First-principles data

According to r²SCAN, Y2Rh5ZnGe2 in P4/mbm has a Fermi-level DOS projected onto Y 4d orbitals (per eV per Y atom) of 0.15, a Fermi-level DOS projected onto Rh 4d orbitals (per eV per Rh atom) of 0.18, a Fermi-level DOS projected onto Zn 3d orbitals (per eV per Zn atom) of 0.004, a Fermi-level DOS projected onto Ge 4s orbitals (per eV per Ge atom) of 0.024 and a Fermi-level DOS projected onto Ge 4p orbitals (per eV per Ge atom) of 0.11.

At the r²SCAN level, tetragonal Co₂Nb₂Pd in P4/mbm, no. 127 shows a Fermi-level DOS projected onto Nb 4d orbitals (per eV per Nb atom) of 0.59, a Fermi-level DOS projected onto Co 3d orbitals (per eV per Co atom) of 0.48 and a Fermi-level DOS projected onto Pd 4d orbitals (per eV per Pd atom) of 0.24.